DFT results

Calculations on TiSCl (Pmmn) with vdW-DF3-opt2 yield a net moment of 0.00 μB/atom.

Calculations on B2As4O9 (P6_3) with r2SCAN+rVV10 yield a net moment of 0.00 μB/atom.

With a learned potential, Reuss's bound at 300 K, on a structure that the potential relaxed and DFT didn't, we obtain for the niobium phosphide NbP4 (C2/c) a Reuss bulk modulus at 300 K by a learned potential of 127.7 GPa.

Calculations on WPd4Pt4 (I4/mmm) with r²SCAN yield a net moment of 0.00 μB/atom.

With vdW-DF3-opt2, we obtain for 1T-TiSeS (P3m1) an energy of formation of -1.28 eV/atom.

Calculations on Ba(OH)F (Imm2) with r2SCAN+rVV10, for one domain at 0 K yield a size of the longitudinal piezoelectric coefficient d along c of 1.4 pC/N.

Calculations on BiTe3 (R-3m) with optB86b-vdW yield an energy of formation of -0.11 eV/atom.

With r2SCAN, quasi-harmonic to first order, we obtain for Zr2BN (Cmcm) a mean linear thermal expansion at 300 K by r2SCAN of 5.7 10⁻⁶/K, a mean linear thermal expansion from 300 to 1000 K by r2SCAN of 6.8 10⁻⁶/K and a mean Grüneisen parameter at 300 K by r2SCAN of 1.41.

With PBEsol, we obtain for Sb2SiO5 (P2_1/c) a density of 4.56 g/cm³.

Calculations on the aluminum uranium oxide AlUO3 (Pm-3m) with r2SCAN+U yield a net moment of 0.00 μB/atom.

With phonons alone in r2SCAN, at 300 K, we obtain for Li2MgPb intermetallic (Fm-3m) a mean free path of electrons at 300 K in r2SCAN of 10.6 nm.

With vdW-DF-cx, we obtain for K3OBr (C2/m) a volume of 29.5 Å³/atom.